DFT results

Tl2Pa3Se8 [C2/m, monoclinic] by HSE06 hybrid DFT → calculated least direct gap 0.39 eV
NaCrTiS4 [Cm, monoclinic] by r2SCAN meta-GGA → mean electron mass 0.91 m_e
In2WO6 [P4_2/mnm, tetragonal] by r2SCAN meta-GGA → mean Bader basin volume (In) 11.5 Å³, mean Bader basin volume (W) 8.6 Å³, mean Bader basin volume (O) 13.2 Å³
ZnNiVO(PO4)2 [Pnma, orthorhombic] by r²SCAN+U shifted to the HSE06 gap → onset of direct absorption at 1 per μm 3.63 eV, calculated onset above band gap 0.14 eV, onset of direct absorption at 10 per μm 4.76 eV, direct absorption at 589 nm 0.00 per μm, efficiency of an ideal solar cell 0.5 μm thick by direct absorption 0.3 %
ScIrO4 [P2_1/c, monoclinic] by r2SCAN meta-GGA → hole mass (at 5° from c) 3.1 m_e, hole mass (along b) 5.2 m_e, hole mass (at 5° from the normal to the bc plane) 9.1 m_e
BiCrSe3 [P21/m] by r²SCAN+rVV10 → other spins edge below the valence band top 0.00 eV, other spins edge above the conduction band bottom 0.88 eV
LaYIr2Al [Imm2, orthorhombic] by r2SCAN meta-GGA → unscreened plasma energy of free electrons 2.88 eV, least unscreened plasma energy over polarisations 1.88 eV, lowest plasmon 12.62 eV, sunlight absorbed by an opaque piece 46 %, daylight through a 10 nm film 33 %, width of hyperbolic range 0.00 eV
Ca3Mg2Au2P4 [P-3m1, trigonal] by r2SCAN meta-GGA → interband ε2 (0.5 eV) 6.7, interband ε2 (0.75 eV) 5.0, interband ε2 (1 eV) 3.7, interband ε2 (1.25 eV) 3.0, interband ε2 (1.5 eV) 2.7, interband ε2 (2 eV) 3.1